At the r2SCAN+D4 level, NH4PBr4 (space group P-1) shows an atomic volume of 20 A^3/atom. At the r2SCAN meta-GGA level, OsBe4Si (space group F-43m) shows a ΔE_f of -0.4 eV per atom. At the HSE06 hybrid DFT level, IrF6 (space group R-3) shows a ΔE_f of -1.5 eV per atom. When IrF6 (orthorhombic, Pnma) is measured, the formation enthalpy is -580 kJ/mol. At the r2SCAN meta-GGA level, ilmenite-type ZnMnO3 shows a crystal density of 5.75 g cm⁻³ and a crystal binding energy relative to isolated atoms of 4.53 eV per atom. At the r2SCAN meta-GGA level, Sr3CaSi8 (space group R32) shows a calculated band-gap energy of 0.0 eV. According to DFT (PBE), LuBiO4 (space group P2/c) has an atomic volume of 13 A^3/atom. According to r2SCAN meta-GGA, LaSbOSe2 (space group P2_1/c) has a ΔE_f of -1.9 eV per atom. According to r2SCAN meta-GGA, CaH(NH2) (space group I4_1md) has a calculated lowest direct bandgap of 4.55 eV. At the r2SCAN meta-GGA level, NaSc(CO3)2 (space group P-4m2) shows a net spin moment of 0.0 Bohr magnetons per atom. According to r2SCAN meta-GGA, orthorhombic BaF2 (space group Pnma) has a crystal density of 5.43 g cm⁻³, an energy relative to the most stable decomposition products of 20 meV atom⁻¹ and a crystal binding energy relative to isolated atoms of 5.43 eV per atom. As measured, it has a density of 5.409 g/cm³ (orthorhombic). As measured, BaF2 (Fm-3m) has a cohesive energy of 366.7 kcal/mol. According to r2SCAN+rVV10, BaHfSe3 (space group Pnma) has a ΔE_f of -1.9 eV per atom. At the r2SCAN meta-GGA level, zinc blende CdSe (space group F-43m) shows a shear modulus of 15 GPa and a Young modulus of 42 GPa. In the lab, CdSe (F-43m) shows a Young's modulus of 53 GPa (film, on GaSb (211)B substrate, nanoindentation). In the lab, CdSe (P63mc) shows a shear modulus of 15 GPa (polycrystal, 298 K). According to r2SCAN meta-GGA, Nb6SiB (space group Amm2) has a net spin moment of 0.0 Bohr magnetons per atom. At the r2SCAN+D4 level, SiI2 (space group R-3) shows a crystal density of 3.67 g cm⁻³ and an energy relative to the most stable decomposition products of 33 meV atom⁻¹. According to r2SCAN meta-GGA, TiO2 (space group I4/mmm) has a crystal density of 3.73 g cm⁻³, an energy relative to the most stable decomposition products of 44 meV atom⁻¹ and a crystal binding energy relative to isolated atoms of 6.74 eV per atom. In the lab, TiO2 (phase not stated) shows a cohesive energy of 435 kcal/mol. In the lab, TiO2 (rutile, P42/mnm) shows a density of 4.25 g/cm³. At the r2SCAN meta-GGA level, YRh2B (space group Pnma) shows a net spin moment of 0.0 Bohr magnetons per atom.